## tetragonal Co3Ni3Sb2 [P4mm]
DFT-LDA results
volume per atom: 12 Å³/atom

## monoclinic ordered Hf0.5Zr0.5Se2 [P21/c]
GGA-PBEsol results
volume per atom: 24 Å³/atom